First-principles data

| compound | space group | system | theory | work function [eV] |
|---|---|---|---|---|
| MgPd3Al2 | P4/mmm | (001) surface, ending in Mg over Pd | r²SCAN | 3.64 |
| AgInSiSe4 | I-4, No. 82 | (110) face, top layer half a plane of Se, then In | r²SCAN+rVV10 | 4.86 |
| intermetallic Sc5Ga3 | C2/m, No. 12 | (110) face, top layer 2 Sc, then Sc | r²SCAN | 3.29 |
| Sc5AsTe5 | C2/m, No. 12 | (001) face, top layer Te, then Sc and Te | r²SCAN+rVV10 | 3.28 |
| intermetallic PuCoAl | Amm2, No. 38 | (011) face, top layer Pu, then Co, Al and PuCoAl | r²SCAN | 2.94 |
| La4Rh3 | I-43d | (110) surface, ending in Rh over Rh and La | r²SCAN | 2.56 |
| intermetallic CaNiPt | Imma, No. 74 | (110) face, top layer half a plane of NiPt, then Ca | r²SCAN | 3.40 |
| zirconium zinc nitride (Zr3Zn3N) | Fd-3m, No. 227 | (111) face, top layer 3 Zr, then ZnN3 | r²SCAN | 3.34 |
| intermetallic CaCu5Al7 | Imm2, No. 44 | (011) face, top layer CaCu2, then Al | r²SCAN | 3.08 |
| intermetallic EuCo2Al9 | P6/mmm, No. 191 | (10-10) face, top layer half a plane of EuAl, then 2 Al | r²SCAN | 3.76 |
| holmium aluminum silicide (Ho2AlSi2) | Immm, No. 71 | (011) face, top layer half a plane of Al, then HoSi | r²SCAN | 3.90 |
| intermetallic Sr2Rh3Ir | R-3m, No. 166 | (0001) face, top layer Sr, then 3 Rh | r²SCAN | 1.73 |